Calculated properties

| compound | symmetry | system | method | harmonic average of the effective mass of holes over crystal directions [m₀] | strain energy [meV atom⁻¹] | average in-plane stress (σxx + σyy)/2 (tensile > 0) [GPa] | experiment |
|---|---|---|---|---|---|---|---|
| titanium dioxide(B) | No. 12 | (001) plane strained biaxially by +1.5% | DFT-PBEsol | 3.903 | 5.550 | 5.190 | unstrained TiO2 (anatase, I41/amd): hole mass 0.8 m_e (298 K) |